Task: estimate the r²SCAN+rVV10 result for AcHIBr [R3m].
Answer: electron DOS mass m$_{de}$ 0.70 m_0, effective density of states in the conduction band at 300 K 1.5e+19 per cm³, energy of the next conduction band above the lowest one 0.44 eV, valence-band hole effective mass 1.8 m_0, density-of-states mass m$_{d}$* for holes 6.7 m_0 and N$_{v}$ at 300 K 4.3e+20 per cm³

Q: What does r2SCAN meta-GGA give for CaCu$_{2}$Au$_{10}$ [Fmmm]?
A: The plasma frequency is 5.37 eV, the root-mean-square Fermi velocity is 8.70 ×10⁵ m/s, the bulk resistivity × electron mean free path is 15.9 ×10⁻¹⁶ Ω m², the lowest Drude plasma frequency is 5.21 eV, the Drude plasma energy (maximum over directions) is 5.60 eV and the product of resistivity and electron mean free path along the most favourable axis is 15.3 ×10⁻¹⁶ Ω m².

Q: What does r²SCAN+U shifted to the HSE06 gap give for Li$_{2}$CeUF$_{8}$ [I$\bar{4}$]?
A: The RI (long-wavelength limit) is 1.56, the ε$_{inf}$ is 2.43, the RI at 589 nm is 1.60, the long-wavelength refractive-index anisotropy is 0.051, the refractive-index anisotropy at 589 nm is 0.090 and the direct-transition absorption onset at α = 1 × 10⁴ cm⁻¹ is 2.64 eV.

Task: estimate the r2SCAN meta-GGA result for ZnBeSi2N4 [I-4].
Answer: elastic tensor component C$_{16}$ -1.2 GPa

Q: What does r2SCAN meta-GGA give for CsGeB3O7 [Pna21]?
A: The electron effective mass along a is 0.50 m_0, the electron mass parallel to the b-axis is 0.62 m_0 and the electron effective mass along [001] is 0.67 m_0.

Q: What does r²SCAN+rVV10 give for Rb$_{2}$PuCl$_{6}$ [P6$_{3}$mc]?
A: The effective hole mass parallel to the ab plane is 3.5 m_0 and the m*$_{h}$,∥c is 29 m_0.

Q: What does r2SCAN meta-GGA give for YBi$_{2}$O$_{4}$Cl [P4/mmm]?
A: The valence-band separation E$_{v1}$ − E$_{v2}$ is 0.61 eV.

Q: What does r2SCAN meta-GGA give for TiPt$_{2}$Zn$_{2}$ [C2/m]?
A: The unsigned quadrupole coupling constant (QCC) of Zn is 7.48 MHz and the position of the highest-frequency peak in the zinc NQR spectrum is 2.24 MHz.

Task: estimate the r²SCAN+U result for CsRb$_{2}$PuI$_{8}$ [P2/m].
Answer: g(E$_{F}$) 0.29 per eV per atom

Q: What does r2SCAN meta-GGA give for LaAu$_{2}$Sb [Pmmn]?
A: The Au–Sb nearest-neighbor distance is 2.86 Å and the La–Au nearest-neighbor distance is 3.15 Å.

Task: estimate the r²SCAN + spin-orbit coupling result for AgNbO$_{3}$ [R$\bar{3}$].
Answer: spin-orbit-induced spin splitting in the valence band 0.00 meV, α (VB spin splitting) 0.00 eV Å, conduction band spin-splitting energy 0.00 meV and linear spin-splitting coefficient of the conduction band 0.00 eV Å

Q: What does r2SCAN meta-GGA give for AgZrF5 [Immm]?
A: The bandgap pressure coefficient α$_{P}$ is -46.3 meV/GPa, the calculated band-gap deformation potential dE_g/d ln V is 1.79 eV, the calculated direct-gap volume deformation potential a$_{V}$ is 4.23 eV and the incompressibility K is 38.8 GPa.